DFT results

crystal  space group  case  method  theoretical band gap [eV]
CaMgGe2O6  C2/c  -  DD-r2SCANH with spin-orbit coupling  6.93
Li-Ni-Sn compound LiNi2Sn3  P-6m2, no. 187  -  DFT (r2SCAN)  0.00
La2RhAs (lanthanum rhodium arsenide)  R-3m, no. 166  -  r2SCAN+rVV10  0.00
Rb2PtCl6  Fm-3m  -  r2SCAN+rVV10  2.03
CuInSnTe4 (copper indium tin telluride)  I-4, no. 82  -  hybrid DFT (HSE06)  0.97
RbBa4Bi3O  I4/mcm  -  G0W0 with spin-orbit coupling  1.50
BaHO13P3Pb4  P63, no. 173  -  hybrid DFT (HSE06)  5.10
MgCdGeSe4  Pnma  start: r²SCAN  GW (G₀W₀@r2SCAN)  2.37
Rb2CuTaS4  Fddd  -  DD-r2SCANH with spin-orbit coupling  4.28
Cs2MgO4Si  Cmc21, no. 36  start: r²SCAN  GW (G₀W₀@r2SCAN)  6.94
LiHCl2  Pmn21  -  DD-RSH-CAM  9.53
PbBi2Ta2O9  I4/mmm  -  DD-r2SCANH with spin-orbit coupling  2.93
EuS2 (europium sulfide)  I4/mcm, no. 140  -  DFT (r2SCAN)  0.00
SrCuP  P63/mmc  -  DFT (r2SCAN)  0.00
KAuTe (potassium gold telluride)  Cmcm, no. 63  -  hybrid DFT (HSE06)  1.54
skutterudite IrSb3  -  -  hybrid DFT (HSE06)  0.68